We ran r2SCAN+rVV10 on HI adsorbed on bare Ir(111) (coverage 0.98 per nm², intact) (remark: at best metastable, as a reacted form is lower in r2SCAN+rVV10) and found that its shortest bond from adsorbate I to surface Ir is 2.66 Å and its largest adsorption-induced change in I-H bond length is 0.027 Å.